DFT results

trigonal AlLaO6Pt (space group No. 149) was studied in r²SCAN, where its nearest neighbours (Al–O) equals 1.90 Å, its nearest neighbours (Pt–O) equals 1.95 Å and its nearest neighbours (La–O) equals 2.44 Å.